DFT results

amorphous In-Ga-Zn-O (In:Ga:Zn = 2:3:1), O atom (bonded to 2 Ga and 1 Zn; 3.15 Å from the defect) at an O vacancy (charge +2; the missing O was bonded to 1 In and 2 Ga; nearest metals In at 2.2 Å, Ga at 2.2 Å, Ga at 2.3 Å, In at 3.4 Å and Zn at 3.4 Å); HSE06 on r²SCAN geometries (remark: such values missed their lab check; a learned potential made the glass); oxygen-17 quadrupolar coupling C_Q: 5.94 MHz
α-cristobalite SiO2(101) surface with a coverage of 4.9 F/nm², etch step (*O)SiF3 + HF(g) + H2O(g) → *OH + H2O(g) + SiF4(g) (HF breaking the last Si-O back bond, with H2O as the proton's relay; once the site has reacted with 2 HF), 1.63 nm² surface cell; HSE06-D3(BJ)//r²SCAN+rVV10 with a CCSD(T) cluster correction (remark: not checked against measurements); co-adsorption energy of the two reactant molecules (negative if bound): -0.93 eV; E(separated products) − E(separated reactants): -0.11 eV; energy of the adsorbed products relative to the separated reactants: -0.95 eV; ΔE for desorbing both volatile reaction products: 0.84 eV
a-InGaZnO4 at a low density of 5.24 g/cm³, O atom (bonded to 2 In, 1 Ga and 1 Zn; to 2 In and 1 Ga without the defect; 3.99 Å from the defect) at interstitial H (charge +1; as a hydroxyl; nearest metals Zn at 2.4 Å, In at 2.5 Å, In at 2.7 Å, In at 2.7 Å and Zn at 3.6 Å); r²SCAN (remark: not checked against measurements; a learned potential made the glass; without the cell's charged background, about 0.2 eV higher per unit of positive charge; with the core hole its sign may differ); O 1s BE shift (initial state only) vs. mean O BE of the defect-free film: 0.34 eV; initial-state chemical shift of the O 1s XPS binding energy from the same atom's defect-free value: 0.64 eV
amorphous In-Ga-Zn-O (In:Ga:Zn = 1:1:2), In atom (with a share of the trapped electrons; neighbours O at 2.12, 2.20, 2.35, 2.39 and 2.44 Å; nearest metal In at 2.74 Å; 2.7 Å from the defect) at interstitial H (charge -1; as a hydroxyl; nearest metals Ga at 2.4 Å, In at 2.7 Å, In at 2.8 Å, Zn at 3.0 Å and In at 3.0 Å); r²SCAN (remark: such values missed their lab check, which had only other elements; a learned potential made the glass; it may ionize in a larger cell; metals trap two of the electrons, and in HSE06 such forms are almost never as stable as charge +1; includes a lasting rearrangement of the glass); nuclear quadrupole interaction constant C_Q(¹¹⁵In): -311 MHz; electric-field-gradient (EFG) asymmetry η: 0.68
wurtzite GaN alloyed with Sc at 16.7% of the cation sites, (0001) thin film under -3% biaxial strain, one quasirandom Ga40Sc8N48 supercell; r²SCAN (remark: the same calculation in HSE06 missed its lab check); calculated Eg (counting any defect levels): 2.86 eV
hafnon (HfSiO4), point defect B_O; DD-RSH-CAM (remark: an unsure finite-size correction); transition level (5+/3+) above Ev: 3.92 eV; transition level (5+/3+) below Ec: 4.95 eV
(110) ZnF2, reaction Zn* + 2 F* + 2 Hacac(g) → Zn vacancy + Zn(acac)2(g) + 2 HF(g) at a top Zn atom (originally bonded to 5 F), 1.65 nm² surface cell; HSE06-D3(BJ)//r²SCAN+rVV10 (remark: r2SCAN+rVV10 missed its lab check on which materials etch); overall reaction energy per atom removed: 2.49 eV
the gas-phase dissociative ionization e⁻ + InH3(OH2) → InH3⁺ (as loosely held pieces) + H2O + 2 e⁻; r²SCAN-D4//ωB97X-D3(BJ) (remark: not checked against measurements); thermodynamic energy threshold E_thr at 0 K: 9.96 eV
tetragonal P42/nmc phase of HfO2 with Y on 6.25% of the cation sublattice, 1.56% of O sites vacant for charge compensation and a further 1.56% vacant without compensation, fully relaxed, single Hf30Y2O62 SQS; LDA (remark: not checked against measurements; the atoms moved further after the cell was relaxed, which leaves some stress); short lattice constant of the pseudocubic cell: 5.017 Å; bpc (apc ≤ bpc ≤ cpc): 5.027 Å; longest pseudocubic lattice parameter: 5.085 Å
AlN(10-10) with 1 ML of NH2 on Al and 1 ML of H on N (1 ML = one per top-layer atom of that element), N atom (in AlClH2N; bonded to 2 H and Al; accepting 2 H bonds from N, donating an H bond to N) of the adsorbed product of the step N-AlMeCl* + NH3 → N-AlCl(NH2)* + CH4 (earlier: AlMe2Cl monomer binds at N-H and loses Me as CH4), coverage = 1.08/nm2; PBEsol ΔSCF on r²SCAN+rVV10 geometries (remark: its lab check passed, but had no case like this; the product may have lower forms); N 1s core-electron binding energy (CEBE) from the adsorbate-free substrate's vacuum level on a scale anchored to one measured line: 401.87 eV; N 1s BE shift from the substrate signal: 0.92 eV
interstitial B atom beneath the C54-TiSi2(111) surface with Si termination, axes a < b < c, 1.5 B atoms/nm², most stable site 2.15 to 4.3 Å deep; r²SCAN+rVV10 on rescaled rev-vdW-DF2 geometries (remark: the same calculation in rev-vdW-DF2 missed its lab check on pure metals; the clean surface is partly reconstructed); E_abs(B) vs. BH3(g) − 3/2 H2(g) (exothermic if < 0): -0.15 eV; energy with respect to surface-adsorbed B: 0.46 eV
monoclinic HfO2, point defect N_O, charge +2, spin 1/2, on the O site with 3 Hf at a mean 2.08 Å, about C1 symmetry, nucleus: O with 3 Hf at 2.06 to 2.15 Å, 2.6 Å from the atom with the most spin; r²SCAN on HSE06 geometries; site spin magnetisation (Voronoi-cell integration): 0.037 electrons